{"compound": "Ba2Ag4Sn2SeS5Te2", "space_group": "P1", "method": "DFT (r2SCAN)", "remark": "doubtful: it includes the strain energy of another functional's geometry", "BaAg2SnSe3Te–BaAg2SnS3Te mixing energy (P1 endmembers as reference) [meV/atom]": 1.532}
{"compound": "BaAg2SnSe2STe", "space_group": "P1", "method": "DFT-PBEsol", "BaAg2SnSe3Te–BaAg2SnS3Te mixing energy (P1 endmembers as reference) [meV/atom]": 0.570}